Sr₂InGaN (No. 11) by r2SCAN+rVV10 -> nearest-neighbour bond length d(Ga–N) 1.88 angstrom, nearest-neighbour bond length d(Sr–N) 2.54 angstrom, nearest-neighbour bond length d(In–Ga) 2.66 angstrom
NiCuIn4 (P4/mmm) by r²SCAN -> nearest-neighbour bond length d(Ni–In) 2.67 angstrom, nearest-neighbour bond length d(Cu–In) 2.72 angstrom
BaSrIn2Sn2 (P63/mmc) by r²SCAN -> nearest-neighbour bond length d(In–Sn) 2.92 angstrom, nearest-neighbour bond length d(Ba–In) 3.46 angstrom, nearest-neighbour bond length d(Sr–Sn) 3.48 angstrom
TlV2WO8 (C2/m) by r2SCAN+U -> nearest-neighbour bond length d(V–O) 1.61 angstrom, nearest-neighbour bond length d(W–O) 1.93 angstrom, nearest-neighbour bond length d(Tl–O) 2.95 angstrom
MnGaNbO₆ (No. 102) by r2SCAN+U -> nearest-neighbour bond length d(Mn–O) 1.89 angstrom, nearest-neighbour bond length d(Ga–O) 1.95 angstrom, nearest-neighbour bond length d(Nb–O) 1.97 angstrom
Na3YSc2Te6 (C2/m) by r2SCAN+rVV10 -> nearest-neighbour bond length d(Sc–Te) 2.95 angstrom, nearest-neighbour bond length d(Y–Te) 3.06 angstrom, nearest-neighbour bond length d(Na–Te) 3.13 angstrom
AgGa₆Al₂ (No. 187) by r²SCAN -> nearest-neighbour Ga–Ga distance 2.63 angstrom, nearest-neighbour bond length d(Ga–Al) 2.83 angstrom, nearest-neighbour Ag–Ag distance 2.89 angstrom
Ra₄PbO₅ (No. 79) by r²SCAN -> nearest-neighbour bond length d(Pb–O) 2.14 angstrom, nearest-neighbour bond length d(Ra–O) 2.76 angstrom